Computed values

crystal & system & method & remark & potential energy relative to the slab at rest and the projectile at infinity [eV] \\
\hline
Si(100)-(2×1), with one Br on each dimer atom & one impact of a neutral 25 eV Cl atom, incident along the normal, aimed at a point 0.1 Å from the highest Si atom, on a line that passes 0.77 Å from Br 2.1 Å above the top and 0.10 Å from Si at the top, slab at 0 K, at the moment of the greatest force on the projectile & RPBE on r²SCAN geometries & not checked against measurements; one trajectory, not a mean & 13.03 \\